Simulation summary

Crystal & Space group & Case & Theory & Remark & Work function φ [eV] & experiment \\
\hline
Ba2AlSb & - & film with its surfaces parallel to the (010) planes, about 10 Å thick (on the ordered crystal's own axes), with P for the outermost Sb & DFT (PBE) & - & 2.67 & - \\
WC-type niobium nitride & - & (11-20) facet, 8.8 Å film & DFT (PBE) & - & 4.05 & NbN (phase not stated): work function = 3.92 eV \\
FeCoB2 & I-4m2, tetragonal & (1 0 0) facet, 7.3 Å film & DFT (PBEsol) & - & 5.06 & - \\
Ca2Bi & I4/mmm, tetragonal & (1 0 0) facet, 12.1 Å film & DFT (PBE) & - & 3.03 & - \\
Pt2Mo-type VNi2 & Immm & (110) surface, 10.2 Å film & DFT (PBEsol) & - & 4.98 & - \\
Li2AgSn & Fm-3m & (110) surface, 8.9 Å film & revPBE & - & 3.45 & - \\
TiZr & - & film with its surfaces parallel to the (100) planes, about 8 Å thick ({11-20} on the underlying hexagonal axes), with Ga for the outermost Ti & DFT (PBEsol) & - & 3.47 & - \\
CoNiSi2 & P21, monoclinic & (1 0 0) facet, 13.4 Å film & DFT (PBE) & - & 4.93 & - \\
AlV & P-6m2, hexagonal & (11-20) facet, 5.5 Å film & DFT (PBEsol) & - & 4.13 & - \\
AlCu & - & film with its surfaces parallel to the (110) planes, about 8 Å thick & DFT (PBE) & - & 4.49 & - \\
4H-silver & - & (0001) facet, 11.8 Å film & DFT (r2SCAN) & - & 4.47 & Ag (phase not stated): work function = 4.26 eV (polycrystal, not well substantiated, photoelectric) \\
HfZrN2 & I41/amd, tetragonal & (0 0 1) facet, 9.0 Å film & DFT (PBE) & - & 2.10 & - \\
CoCu & P2/m, monoclinic & (0 0 1) facet, 22.3 Å film & DFT (PBE) & - & 4.88 & - \\
iron & - & film with its surfaces parallel to the (0001) planes, about 10 Å thick, with Ni for the outermost Fe & DFT (PBEsol) & doubtful & 5.05 & - \\
molybdenum disulfide & - & S-site Cl in a sheet, 7.14% Cl & DFT (r2SCAN) & doubtful & 4.39 & - \\
FeNiTe2 & P-3m1, trigonal & (11-20) facet, 7.8 Å film & optB86b-vdW & doubtful & 4.44 & - \\
BiSbSeTe2 & - & Se-site As in a sheet, 1 in 4 & DFT (PBE) & - & 5.09 & - \\
zirconium & - & film with its surfaces parallel to the (11-20) planes, about 8 Å thick, with Hf for the outermost Zr & DFT (r2SCAN) & - & 3.16 & - \\
TiPtSi2 & - & film with its surfaces parallel to the (010) planes, about 13 Å thick (on the ordered crystal's own axes) & DFT (PBE) & - & 4.69 & - \\
Zr2Ti2NbN5 & Immm, orthorhombic & (0 1 0) facet, 8.8 Å film & DFT (r2SCAN) & - & 2.40 & - \\
GaSnTe2 & P4/mmm, tetragonal & (1 1 0) facet, 6.1 Å film & DFT (PBEsol) & - & 4.35 & - \\
vanadium dioxide & - & film with its surfaces parallel to the (100) planes, about 9 Å thick & DFT (PBE) & - & 5.74 & - \\
ZrS & P63/mmc & (10-10) surface, 5.8 Å film & DFT (r2SCAN) & - & 3.39 & - \\
WIrO4 & Cmmm, orthorhombic & (1 0 0) facet, 13.2 Å film & DFT (PBE) & - & 5.65 & - \\